Computed values

AM05 predicts that cubic LiTiRhSi (F$\bar{4}$3m) has a formation energy of -0.8 eV per atom.
HSE06 gives rhombohedral CsNa$_{2}$Sb (R$\bar{3}$m) a formation energy of -0.5 eV per atom.
PET-OMat-S (machine-learned potential) predicts that orthorhombic TaNi$_{2}$ (Cmmm) has a formation energy of -0.2 eV per atom.
rVV10 gives monoclinic magnesium metagermanate (P2$_{1}$/m) a formation energy of -2.3 eV per atom. In the lab, MgGeO3 (phase not stated) shows a formation enthalpy of -1208.3 kJ/mol (298 K).